DFT results

formula; space group; functional; remark; energy of mixing from Cs3TlF4 and K3TlF4 in the R3m structure [meV/atom]
TlK2CsF4; Cm; rev-vdW-DF2; doubtful: it includes the strain energy of another functional's geometry; 38.70